SnAs3 (Pmm2, no. 25) by PBEsol+D3(BJ) -> calculated electronic band gap 0.0 eV
Sr2GeO4 (strontium orthogermanate) (Fddd, no. 70) by r²SCAN -> calculated electronic band gap 4.2 eV
PbCd2SeTe2 (Cm, no. 8), +1.5% axial strain along [010] at fixed cross-section by HSE06 -> calculated electronic band gap 1.8 eV
S (sulphur) (Cmcm, no. 63) by GLLB-SC -> calculated electronic band gap 2.4 eV [measured: S (Fddd): band gap 2.65 eV (direct)]
Fr2AsCl5 (I4mm), +0.75% biaxial strain in the (001) plane by Hartree-Fock -> calculated electronic band gap 10.2 eV
Li2SnO3 (lithium stannate) (Cmmm, no. 65) by r²SCAN -> calculated electronic band gap 3.0 eV
LaAuGe (P-6m2, no. 187) by optPBE-vdW -> calculated electronic band gap 0.0 eV
Al3BN2P2 (P-4m2, no. 115) by GW (G0W0 from PBE) -> calculated electronic band gap 1.1 eV
Ag3TeO4F (P-43m) by HSE06 -> calculated electronic band gap 1.5 eV
MgHgTe2 (P3m1), on the lattice of CdHgTe2 by HSE06 -> calculated electronic band gap 0.9 eV
ordered Cs0.5Rb0.5HTe (Pm, no. 6) by HSE06 -> calculated electronic band gap 3.3 eV
ordered TiWGe0.5Si0.5 (P4mm, no. 99) by LDA -> calculated electronic band gap 0.0 eV
Sr3SeTe2 (P-3m1, no. 164) by PBE0 -> calculated electronic band gap 3.2 eV
ZrTaN (P4/nmm, no. 129) by PBEsol -> calculated electronic band gap 0.0 eV
Ag2ZnPbS4 (I-4, no. 82), (001)-plane biaxial strain: -1% by HSE06 -> calculated electronic band gap 0.8 eV
Ti2RhNi (P4/mmm, no. 123) by MS-PBEl -> calculated electronic band gap 0.0 eV